Computed values

compound & symmetry & system & functional & remark & result & experiment \\
\hline
YSc2AlN4 & R-3m & +1.6% biaxial strain in the (10-10) plane & r2SCAN+D3(BJ)-ATM & - & E_strain 7.560 meV per atom; avg. in-plane stress (+ = tension) 6.503 GPa & - \\
TiGe₂O₆ & P3̄1m, No. 162 & - & WC & - & Debye temperature (elastic) 775.9 K & - \\
GaAlZn₂Y & F222, No. 22 & - & r2SCAN & - & density ρ 5.850 g/cm3; average nearest-neighbor distance ⟨d_NN⟩ 2.588 Å; mean interatomic distance between gallium and its 4 nearest neighbouring atoms 2.548 Å; mean interatomic distance between aluminum and its 4 nearest neighbouring atoms 2.548 Å & - \\
La₂Cu₂Sb₂N & I4/mmm, No. 139 & - & HSE06 & - & calculated energy gap 0.00 eV & - \\
GaSb2O4Br & P4/mmm & on the lattice of InSb2O4Br & HSE06 & - & calculated energy gap 1.88 eV & - \\
Al3P2As & I-4m2 & - & r2SCAN & - & hole conductivity effective mass (directional harmonic mean) 0.332 m_e & - \\
RbKCa2As2 & P4mm & - & PBEsol & - & bulk modulus 23 GPa & - \\
cadmium oxide (CdO) & P3m1, No. 156 & - & M08-HX & - & calculated direct band gap 3.824 eV & CdO (Fm-3m): smallest direct gap 2.22 eV (polycrystal, optical, degenerate n-type, annealed at 800 C, Burstein-shifted, photocurrent spectroscopy) \\
HgCdSTe & Pmm2, No. 25 & - & PBEsol & without LO-TO splitting & highest optical phonon frequency at Γ 239 cm⁻¹ & - \\
ScGaN2 & P2/m & - & HSE06 & - & calculated direct band gap 2.453 eV & - \\
Sn₃NbS₈ & P3̄m1, No. 164 & - & LDA & - & softest optical mode frequency at q = 0 (negative if unstable) -66.43 cm⁻¹ & - \\
VRu2Si & P4/mmm & - & SCAN+rVV10 & - & atomic volume 12.6 Å³ per atom & - \\
TiV2S3Se3 & P3m1 & - & rVV10 & - & softest optical mode frequency at q = 0 (negative if unstable) 27.47 cm⁻¹ & - \\
Mg₄CdS₂Te₃ & Cm, No. 8 & - & PET-OMAD-S+D3(BJ) (machine-learned potential) & - & atomic volume 27.7 Å³ per atom & - \\
Cd₃BeSeTe₃ & Amm2, No. 38 & - & PBEsol & - & atomic volume 29.3 Å³ per atom & - \\
scheelite-type barium tungstate & - & - & DSH & - & calculated energy gap 8.12 eV & - \\
Ba₄H₄AtCl₃ & I4mm, No. 107 & - & r2SCAN & - & mean electronic dielectric constant ε_∞ 3.617; long-wavelength index of refraction (isotropic average) 1.902; birefringence (n_e − n_o) -0.021 & - \\
AlBN2 & R3m & -0.8% uniaxial strain along [0001] & M11 & - & calculated energy gap 9.73 eV & - \\
AlHf₂ & P6₃/mmc, No. 194 & - & MS0 & - & electronic density of states near the Fermi level (within about 0.2 eV) 0.796 states/eV per atom & - \\
Pb4SSe3 & R3m & - & HSE06 & - & calculated energy gap 1.37 eV & - \\
HgMgS₂ & R3̄m, No. 166 & ε_biax = +1% in the (0001) plane, all other strains zero & r2SCAN & - & static dielectric constant ε_0 8.2 & - \\
NbOI2 & C2/m & - & HSE06+D3 & - & atomic volume 27.3 Å³ per atom & - \\
WPt & Amm2 & - & HSE06 & - & formation energy -0.21 eV atom⁻¹ & - \\
Ir₇Ag & P4/mmm, No. 123 & biaxial ε_∥ = -1.5%, (110) plane & PET-OMat-S (machine-learned potential) & without LO-TO splitting & highest optical phonon frequency at Γ 207 cm⁻¹ & - \\
Lu₂BaAs₂ & I4/mmm, No. 139 & using the BaSc₂As₂ cell parameters & OFR2 & - & electronic density of states near the Fermi level (within about 0.2 eV) 0.817 states/eV per atom & - \\
W₅Ti₄ & P3̄m1, No. 164 & - & PBEsol & without LO-TO splitting & highest optical phonon frequency at Γ 251 cm⁻¹ & - \\
ZnLiKTe₂ & I4̄m2, No. 119 & - & LDA & - & calculated direct band gap 1.618 eV & - \\
Ga₄Te₃Se₃ & P1, No. 1 & - & HISS & - & atomic volume 28.5 Å³ per atom & - \\
InZnPt & F4̄3m, No. 216 & - & PBEsol & - & formation energy -0.37 eV atom⁻¹ & - \\
ScCuCl₄ & I4̄, No. 82 & - & r2SCAN+D3(BJ) & - & static dielectric constant ε_0 5.3 & - \\
VNO₂F₆ & Cmmm, No. 65 & - & rVV10 & - & softest optical mode frequency at q = 0 (negative if unstable) 18.67 cm⁻¹ & - \\
rock-salt indium monotelluride & - & - & WC & - & electronic density of states near the Fermi level (within about 0.2 eV) 0.487 states/eV per atom; Fermi-surface average of v_F 9.630 10⁵ m/s & - \\